First-principles data

[GGA-PBEsol] Fe3As in Pm-3n, cubic: density of electronic states g(E) within roughly 0.2 eV on either side of the Fermi level = 0.663 states/eV per atom, spin polarisation of the electronic states near the Fermi level = -32.84 %, Voigt–Reuss–Hill shear modulus = 82.64 GPa, Hill Young's modulus EH = 215.6 GPa, single-crystal elastic constant C11 = 363.8 GPa, single-crystal elastic constant C12 = 93.55 GPa